compound, symmetry, case, functional, remark, result
monoclinic Ga2O3, -, "Ga-site Y, charge 0, on the Ga site with 6 O at 1.94 to 2.07 Å, atom: O with 3 Ga at 1.86 to 1.98 Å, 3.1 Å from the defect", HSE06 ΔSCF on r²SCAN geometries, such values missed their lab check, O 1s BE shift referenced to the same crystallographic site in the pristine host 0.21 eV; O 1s core-level binding energy shift relative to the average over O sites in the perfect crystal 0.34 eV
bare MgO(100), -, "surface Mg atom (bonded to 5 O, and to O of the adsorbate; level with the adsorbate-free surface's top heavy atom; one of 2 alike) beside intact adsorbed H2O2, coverage 0.71 per nm²", PBEsol ΔSCF on r²SCAN+rVV10 geometries, -, Mg 2p3/2 chemical shift referenced to the substrate's own Mg 2p3/2 line 0.81 eV
transition state for the gas-phase ligand-exchange reaction CrO2Cl2 + Al(CH3)3 → CrO2(CH3)Cl + Al(CH3)2Cl, -, singlet path, ωB97X-D3(BJ), -, bond-forming Al···Cl distance 3.70 Å; Mayer bond order of the developing aluminum–chlorine bond 0.00
aqueous cleavage of the Al-O bond of Al(OH)2(H2O)-OSi(OH)3 (a cluster model of a silicate of Al) by NH2OH (by its O), -, "3 further explicit waters, etchant at 1 mol/L, a path on which the metal first binds the new group", ωB97M-V/C-PCM//B3LYP-D4, "this method missed its lab check; the change with temperature is unreliable; the metal has fewer neighbors than in many solids, so may react far more easily than its film; the metal may hold too few waters; ωB97M-V's barriers on metals are below measured ones; forms with a further bridge, which can be much lower, were left out", common logarithm of the transition-state theory (TST) rate per bond per second in 1 molar etchant at 80 °C 3.5
InGaZnO4, P2/m, "Cr on Ga's site, Ga and Zn ordered in rows, charge 0, spin 3/2, about Cs symmetry, nucleus: O with 1 Ga at 1.86 Å, 1 Cr at 1.94 Å and 1 Zn at 2.01 Å, 1.94 Å from the atom with the most spin, mean of 2 alike", HSE06 hybrid DFT, -, isotropic ¹⁷O HFCC -7.15 MHz; anisotropic part b of the ¹⁷O hyperfine interaction (A∥ = a_iso + 2b) 2.15 MHz; e²qQ/h for ¹⁷O 4.57 MHz; EFG asymmetry parameter η 0.42; ∫(ρ↑ − ρ↓) dV over the atom's Voronoi cell 0.038 electrons; s-projected spin magnetization within the atom's PAW sphere 0.002 electrons
dissociative electron capture by gaseous SiCl2 to give SiCl⁻ and atomic chlorine, -, -, CCSD(T)//ωB97X-D3(BJ), not checked against measurements, thermochemical threshold at 0 K 3.18 eV
amorphous 1:1:2 indium-gallium-zinc oxide, -, "O atom (bonded to 1 In and 2 Ga at 1.87 to 2.03 Å), defect-free, quenched sample 4", HSE06 on r²SCAN geometries, such values missed their lab check; a learned potential made the glass, electric quadrupole coupling constant C_Q of the O-17 nucleus 5.81 MHz
amorphous ternary oxide containing indium and gallium in a mole ratio of 1 to 1, -, "Ga atom (bonded to 5 O; 3.16 Å from the defect) at an O vacancy (charge +2; the missing O was bonded to 1 In and 2 Ga; nearest metals Ga at 1.7 Å, Ga at 1.8 Å, In at 2.1 Å, Ga at 3.0 Å and Ga at 3.2 Å)", LAK on r²SCAN geometries, such values missed their lab check; a learned potential made the glass, ⁷¹Ga quadrupolar coupling constant C_Q 13.7 MHz